Calculated properties

Compound & Space group & Case & Theory & Result \\
\hline
In3BN4 & P-43m & - & PET-OMat-S (machine-learned potential) & lowest optical phonon at the zone centre (negative if imaginary) 121.1 cm⁻¹ \\
ordered ZnS$_{0.25}$Se$_{0.5}$Te$_{0.25}$ & Pmm2 & +1.2% shear deformation between [100] and [010] & PET-MAD-S 1.6 (machine-learned potential) & lowest optical phonon at the zone centre (negative if imaginary) 55.82 cm⁻¹ \\
N2S3O2 & C2/c & - & r²SCAN+D3(BJ) & lowest optical phonon at the zone centre (negative if imaginary) 35.78 cm⁻¹ \\
Ta$_2$GaC & R3m & - & r2SCAN & lowest optical phonon at the zone centre (negative if imaginary) 110.7 cm⁻¹ \\
HgIn$_2$SeTe$_3$ & P1 & - & r2SCAN & lowest optical phonon at the zone centre (negative if imaginary) 36.44 cm⁻¹ \\
Sn$_7$S$_5$Se$_2$ & R$\bar{3}$m & - & r2SCAN & lowest optical phonon at the zone centre (negative if imaginary) -70.75 cm⁻¹ \\
VPd$_2$Zn & P4/mmm & in the unit cell of VNi$_2$Zn & HSE06 & lowest optical phonon at the zone centre (negative if imaginary) 144.1 cm⁻¹ \\
RhTeS$_2$ & C2/m & under biaxial strain of +0.8% in the (001) plane & PET-OMat-S (machine-learned potential) & lowest optical phonon at the zone centre (negative if imaginary) 54.63 cm⁻¹ \\
RbCoSe$_2$ & I$\bar{4}$m2 & - & SevenNet-0 (machine-learned potential) & lowest optical phonon at the zone centre (negative if imaginary) 41.66 cm⁻¹ \\
SrAg$_2$SiTe$_4$ & I222 & - & PET-OMat-S (machine-learned potential) & lowest optical phonon at the zone centre (negative if imaginary) 13.57 cm⁻¹ \\
ordered GaP$_{0.8}$Sb$_{0.2}$ & Imm2 & - & GFN1-xTB (tight binding) & lowest optical phonon at the zone centre (negative if imaginary) 41.51 cm⁻¹ \\
YAgOS & R$\bar{3}$m & in the unit cell of YAgOSe & HSE06 & lowest optical phonon at the zone centre (negative if imaginary) 67.37 cm⁻¹ \\
BaMgZrSe$_4$ & P4/nbm & - & HSE06 & lowest optical phonon at the zone centre (negative if imaginary) 35.72 cm⁻¹ \\
CaC$_2$N$_2$Se$_2$ & C2/c & +1.2% [010] uniaxial strain & r2SCAN & lowest optical phonon at the zone centre (negative if imaginary) 49.19 cm⁻¹ \\
Cu$_3$TaS$_2$Te$_2$ & Cmm2 & pressurized to 2 GPa & r2SCAN & lowest optical phonon at the zone centre (negative if imaginary) 68.38 cm⁻¹; mean electronic relative permittivity 7.666; long-wavelength refractive index (mean over directions) 2.769 \\
NbVCo2Sb2 & P-4m2 & - & r2SCAN & lowest optical phonon at the zone centre (negative if imaginary) 63.45 cm⁻¹ \\